Calculated properties

formula; system; method; remark; result
gas-phase ion-pair formation e⁻ + tBu-amd → (CH3)3CNCNC(CH3)3⁺ + CH3⁻ + e⁻; parent molecule: the neutral radical of the N,N'-di-tert-butylacetamidinato ligand; PBE0-D3(BJ)//ωB97X-D3(BJ); not checked against measurements; 0 K thermochemical threshold energy 8.80 eV
Ru(C6H6)(chd) adsorbed on Ru(0001) precovered with 1.3 C6H6 per nm²; 1.59 nm² cell, chd: 1,3-cyclohexadiene; rev-vdW-DF2; -; "net QTAIM charge on the adsorbate -0.31 e; Δφ on adsorption -0.34 eV; highest unscaled harmonic adsorbate frequency ω_max 3097 cm-1"